polar o-phase (Pca21) HfO2 containing uncompensated O vacancies at a site concentration of 3.12%, (001)-oriented film, +2% biaxial strain, Hf32O62 supercell | GGA-PBEsol (remark: not checked against measurements) | calculated bandgap energy (counting any defect levels): 1.2 eV
surface reaction CCCHCHC(C)CC_ads → CHCHCC_ads + CCCC_ads over Ru(10-15) | rev-vdW-DF2 (remark: not checked against measurements) | ΔE of reaction with adsorbates at infinite separation: 0.18 eV
aqueous [TeOF5(OH)]²⁻, pentagonal bipyramidal, singlet | B3LYP-D4/C-PCM with no outer waters | minimum bond length r_min(Te–F): 2.031 angstrom | maximum Te–F bond length: 2.049 angstrom | length of the terminal Te–oxo bond: 1.841 angstrom | tellurium–hydroxide bond length: 1.960 angstrom
Si(001)-(2×1):H surface, apart from the reacting sites, reaction SiCl2(g) → SiCl2* (addition to dangling bonds; the Si atom bridges the two sites) at the two atoms of one dimer (bare Ge and bare Ge), 2.36 nm² surface cell | r2SCAN+rVV10 (remark: not checked against measurements; one of the step's bonds has already formed) | precursor-state adsorption energy before reaction (negative = bound): -1.37 eV